Simulation summary

tungsten thermal ALD on the W(110) surface by alternating WF6 and HCHO pulses, doses: 10 Pa for 2 s then 100 Pa for 10 s, with 5 s purges / a mean-field microkinetic model on r²SCAN+rVV10//rev-vdW-DF2 (worse than guessing on published processes) (remark: this model missed its lab check; saturation is unsure, as dense layers rebuild the surface; no growth of W, with solid C favoured; that may be false, as this functional puts deposition too far uphill) / net growth per cycle (GPC) of W at 100 °C 0.00 atoms/nm² / net growth per cycle (GPC) of W at 200 °C 0.00 atoms/nm² / net growth per cycle (GPC) of W at 300 °C 0.00 atoms/nm² / net growth per cycle (GPC) of W at 400 °C 0.00 atoms/nm²